First-principles data

crystal; space group; theory; remark; ρ_calc [g/cm^3]
MgIn2CrF6; I4/mmm, no. 139; r2SCAN+U; -; 4.89
Sc2Mg3Al2; Cmmm; r2SCAN; elastically unstable; 2.44
U2PN2; P-3m1, no. 164; r2SCAN; -; 10.8
Sr5Ta5O17; Pnnm, no. 58; r2SCAN; -; 7.19
LaCrC; P4/nmm, no. 129; r2SCAN+rVV10; elastically unstable; 6.39
La(SH)S; P21/m; r2SCAN; elastically unstable; 3.78
CePdTl; P-62m; r2SCAN; -; 10.4
SrCu2TiS4; I222, no. 23; r2SCAN; -; 3.82